DFT results

Eu2Pd2Ag [C2/c] was studied in PBEsol, where its ⟨d⟩ from the Eu site to its 15 NNs equals 3.353 Å.
ZnSiSbAs [I2_12_12_1] was studied in PBEsol, where its a equals 5.790 Å, its lattice parameter b equals 5.841 Å, its c-axis length equals 11.44 Å, its density equals 4.979 g/cm3 and its mean nearest-neighbor separation equals 2.463 Å.
Within PBEsol, BaAg2AlTe4 [I-42m] is found to have a theoretical electronic band gap of 0.00 eV.
Within PBEsol, Mg2TiAu2Ga2 [R-3m] is found to have an average volume per atom of 17.7 Å3/atom.
Within PBEsol+D3(BJ), C4H6O2 [P2_1/c] (at 1.5 gigapascals) is found to have a theoretical electronic band gap of 4.88 eV.
Within r²SCAN, AlIn3Ge4O14 [R-3m] is found to have an electron effective mass of 0.24 m_0.
Within HSE06+D3, BiTe2Cl4 [P-1] is found to have a density of 4.205 g/cm3, a mean nearest-neighbor separation of 2.657 Å, an a of 7.207 Å, a lattice parameter b of 7.412 Å, a c-axis length of 9.234 Å and a mean radius of the first coordination shell around the chlorine site of 2.727 Å.
CdZrO3 [R-3] was studied in MACE-MPA-0 (machine-learned potential) (remark: without LO-TO splitting), where its highest phonon wavenumber at q = 0 (without LO–TO splitting) equals 595 cm^-1.
Within HSE06+D3(BJ), DyIBr [P2_1/m] (with the lattice vectors of LaIBr) is found to have a maximum local spin moment of 4.040 μB.
YAgSe2 [P-42_1m] was studied in r²SCAN, where its average volume per atom equals 24.6 Å3/atom.
Within HSE06, Mg4Au3Sb [I4/mmm] is found to have a theoretical electronic band gap of 0.00 eV.
Within N12, C6Br6 [P2_1/c] is found to have a theoretical electronic band gap of 2.48 eV.